## Ag2Mo2O7 (space group P-1), Cl on O's site, site 2i at 0.17 0.05 0.67
r2SCAN with HSE06 band edges results
(+/0) charge transition level above the VBM: 2.19 eV
(+/0) charge transition level below the CBM: 0.89 eV

## α-SnO (space group P4/nmm), interstitial H next to interstitial H
r2SCAN meta-GGA results
(2+/0) charge transition level above the VBM: -0.27 eV